DFT results

Task: estimate the DFT-PBEsol result for Pt6GeSi2 [P31m].
Answer: lattice constant a 6.606 Å, unit-cell parameter c 3.517 Å, crystallographic density Dx 16.23 g/cm3, average distance from each atom to its closest neighbor 2.430 Å, minimum first-shell distance around Pt 2.366 Å and maximum first-shell Pt–neighbour separation r_max 2.880 Å

Task: estimate the SevenNet-l3i5 (machine-learned potential) result for rock salt HfC (under uniaxial strain of +1.5% in the [001] direction, other dimensions fixed) (remark: without LO-TO splitting).
Answer: highest optical phonon frequency at Γ 312 1/cm